- Pd20Te7 in R-3: PBEsol plasma frequency 2.4 eV, root-mean-square Fermi velocity 0.28 ×10⁶ m/s, total DOS at the Fermi level (both spins) 0.48 per eV per atom, electron-phonon coupling strength 0.52, electron–phonon transport coupling constant λtr 0.51, phonon energy at which the cumulative transport electron-phonon coupling reaches half its total 7.9 meV
- Ba3ThF10 in Cmcm: r2SCAN (remark: has imaginary modes) min. phonon freq. (imag. as negative) -58 1/cm, phonon cut-off frequency ν_max 524 1/cm, highest longitudinal-optic mode frequency at the Brillouin zone centre 524 1/cm
- Rb2MoO2S2 in C2/c: r2SCAN+rVV10 Rb RMS displacement per axis at 298 K 0.155 Å, Mo RMS displacement per axis at 298 K 0.128 Å, O RMS displacement per axis at 298 K 0.156 Å, S RMS displacement per axis at 298 K 0.153 Å
- ScTeS in Cmcm: r2SCAN plasma frequency 3.6 eV, root-mean-square Fermi velocity 0.71 ×10⁶ m/s, logarithmic average phonon frequency ω_log 15 meV, λ-weighted rms phonon frequency √⟨ω²⟩ 20 meV, Eliashberg function moment 2∫ω α²F(ω) dω 130 meV², phonon energy ħω where cumulative λ(ω) reaches λ/2 15 meV
- TiW in Amm2: PBEsol with spin–orbit coupling SC gap 0.51 meV, superconducting gap spread 29 %, London penetration depth λL 60 nm, coherence length in the superconducting state 78 nm, electronic specific heat coefficient γ including electron-phonon enhancement 8.7 mJ/(K² mol of formula units), total DOS at the Fermi level (both spins) 1.15 per eV per atom
- YCuO3 in Pbcm, Y 3d core level, reference: yttrium, in space group 194: r2SCAN binding energy EB (E_VBM = 0) 154.93 eV, core-electron binding energy shift (ΔCEBE) -0.87 eV, core-level shift in the initial-state approximation -3.00 eV, screening contribution to the core-level shift 2.13 eV
- Cu6TaNbS8 in P-4m2, absolute temperature 600 K: r2SCAN phonon frequency below which 50% of the heat is carried for a grain size of 100 nm 46 1/cm, phonon frequency below which 90% of the heat is carried for a grain size of 100 nm 75 1/cm
- olivine-type Mg2GeS4, n-type conduction: HSE06 with spin–orbit coupling largest ratio of power factor to scattering time at 300 K 7.5 ×10¹⁰ W/(m K² s), largest ratio of power factor to scattering time at 600 K 19 ×10¹⁰ W/(m K² s), largest ratio of power factor to scattering time at 900 K 28 ×10¹⁰ W/(m K² s)
- HfZr2Pd4Sb4 in I-42m, absolute temperature 600 K: r2SCAN heat-carrier mean free path (median) 43 nm, median phonon group velocity (heat-carrying modes) 2.2 km/s, κ-weighted median phonon relaxation time 16 ps
- ScHf5N6 in C2/m: r2SCAN N a-axis RMS displacement at 298 K 0.060 Å, r.m.s. amplitude of vibration of nitrogen parallel to the b axis at 298 K 0.060 Å, u_rms,∥c(N, 298 K) 0.060 Å
- ordered Mg0.75Zn0.25O in P4/mmm: r2SCAN mass-specific heat capacity at 300 K 0.776 J/(g K)
- AgCuFeF6 in C2/c, absolute temperature 300 K: r2SCAN+U lattice component of thermal conductivity (κl) 1.2 W/(m·K), phonon thermal conductivity of the isotopically pure crystal 1.2 W/(m·K), κL at 100 nm grain size 1.1 W/(m·K), thermal diffusivity of the lattice 0.45 mm²/s, volumetric specific heat at constant volume 2.60 MJ/(m³ K), heat-capacity-weighted anharmonic linewidth-to-frequency ratio in percent 5.9
- YVO2(SeO3)2 in Aem2: r2SCAN with spin–orbit coupling S (undoped, τ ∝ 1/DOS, 900 K) 460 uV/K
- LiSmP4O12 in C2/c: r2SCAN Li a-axis RMS displacement at 298 K 0.120 Å, r.m.s. amplitude of vibration of lithium parallel to the b axis at 298 K 0.101 Å, u_rms,∥c(Li, 298 K) 0.117 Å, Sm a-axis RMS displacement at 298 K 0.075 Å, r.m.s. amplitude of vibration of samarium parallel to the b axis at 298 K 0.073 Å, u_rms,∥c(Sm, 298 K) 0.074 Å
- Ca5P8 in C2/m: r2SCAN Ca phonon band center 174 1/cm, P phonon band center 274 1/cm
- Dy(OH)2Cl in P21/m, absolute temperature 300 K: r2SCAN+rVV10 phonon frequency at which cumulative κ_lat reaches 50% of the total 54 1/cm, phonon frequency at which cumulative κ_lat reaches 90% of the total 153 1/cm